Ca4MnFe3O10 (P21/c, #14); r²SCAN+U and HSE06; max. polar LO freq.: 750 1/cm
cadmium indium selenide (P-42m, #111); r²SCAN and r²SCAN+rVV10; max. polar LO freq.: 237 1/cm
Cu2BeGeTe4 (I-4, #82); r²SCAN and r²SCAN+rVV10; max. polar LO freq.: 451 1/cm
K3BP2 (C2/c); r²SCAN and r²SCAN+rVV10; max. polar LO freq.: 1179 1/cm
SnIrSe (P21/c, #14); r2SCAN; max. polar LO freq.: 258 1/cm
gallium niobate (P2/c, #13); r2SCAN; max. polar LO freq.: 834 1/cm
monazite-type CaSeO4 (P21/c); r2SCAN; max. polar LO freq.: 953 1/cm
KAl2(PO4)2F·4H2O (Pba2, #32); r²SCAN and r²SCAN+rVV10; max. polar LO freq.: 3444 1/cm